Simulation summary

Task: estimate the r²SCAN result for SrPdCl6 (R-3).
Answer: conduction-band effective mass 2.31 mₑ

Q: What does r²SCAN give for B6As5Sb (Cm) (+1% biaxial strain in the (001) plane)?
A: The conduction-band effective mass is 0.29 mₑ.

Q: What does PBEsol give for PtS (P4<sub>2</sub>/mmc, tetragonal) (-1.5% biaxial strain in the (001) plane) (remark: doubtful)?
A: The conduction-band effective mass is 1.14 mₑ.

Q: What does rev-vdW-DF2 give for GaHgBr<sub>4</sub> (P-1, triclinic)?
A: The conduction-band effective mass is 0.99 mₑ.

Q: What does SCAN give for Hg<sub>4</sub>P<sub>6</sub>N<sub>12</sub>O (I-43m, cubic)?
A: The conduction-band effective mass is 0.77 mₑ.

Q: What does WC give for Na2SrSe2 (P-3m1) (+2% biaxial strain in the (11-20) plane)?
A: The conduction-band effective mass is 0.21 mₑ.

Task: estimate the HLE16 result for Zn<sub>2</sub>K<sub>2</sub>Rb<sub>2</sub>SiGe (Cm, monoclinic) (Cm order with 67% unlike pairs).
Answer: conduction-band effective mass 0.89 mₑ

Task: estimate the PBEsol result for TiMn<sub>2</sub>ZnO<sub>6</sub> (R3, rhombohedral) (+0.75% biaxial strain in the (0001) plane) (remark: doubtful).
Answer: conduction-band effective mass 1.94 mₑ

Q: What does r²SCAN give for YAlCO (R-3m) (-2.4% uniaxial strain along [11-20])?
A: The conduction-band effective mass is 0.39 mₑ.

Task: estimate the PBEsol result for Al5Ga3N8 (C222) (-0.75% uniaxial strain along [100]).
Answer: conduction-band effective mass 0.33 mₑ

Q: What does rev-vdW-DF2 give for Al<sub>2</sub>Ca<sub>2</sub>S<sub>5</sub> (P-3m1, trigonal)?
A: The conduction-band effective mass is 0.29 mₑ.

Q: What does PBEsol+D3(BJ) give for GaAlS<sub>2</sub>Se (Cmc2<sub>1</sub>, orthorhombic) (-0.8% biaxial strain in the (010) plane) (remark: doubtful)?
A: The conduction-band effective mass is 0.40 mₑ.